Crystal, Space group, Theory, Remark, Formation energy [eV/atom]
SnPt2S4Se2, P3m1, MS2, doubtful: it includes the strain energy of another functional's geometry, -0.36
Zr₃WSe₈, R-3m, HSE06, doubtful: it includes the strain energy of another functional's geometry, -1.13